Simulation summary

InScSe₃ (Cmc2₁) by rev-vdW-DF2 → theoretical bandgap 0.43 eV
La2FeAlO6 (I4/m) by DFT-PBEsol (remark: not the ground state) → lattice parameter along the a axis 5.412 angstrom, lattice parameter c 7.756 angstrom
NiBa₃Sb₂O₉ (P3̄m1) by PBE0 → theoretical max. energy gap near E_F 2.744 eV, theoretical E_LUMO − E_HOMO 2.744 eV, highest spin magnetic moment among all atomic sites 1.776 μB
CdHg4SeTe4 (Imm2) by Stillinger-Weber (force field) (remark: without LO-TO splitting) → highest optical phonon frequency at Γ 201 cm⁻¹
Co₂CdF₆(101̄0) (P3̄1m), 13.4 Å thin film by DFT-PBEsol → EA 4.96 eV
Pb₃AlCa₈Ba₄ (Cm) by DFT-r2SCAN → formation enthalpy -0.42 eV per atom
MgGeO₃ (magnesium metagermanate) (P2₁/m), 2D sheet, 1L by PBEsol+D3(BJ) → ionization potential (IP) 7.82 eV
CrVO4-type indium orthophosphate by r2SCAN+rVV10 → theoretical max. energy gap near E_F 3.340 eV, theoretical E_LUMO − E_HOMO 3.340 eV; vs measured: band gap 4.5 eV (orthorhombic)